DFT-HSE06 gives fergusonite LuTaO4 [C2/c, #15] a ΔHf of -3.4 eV atom⁻¹.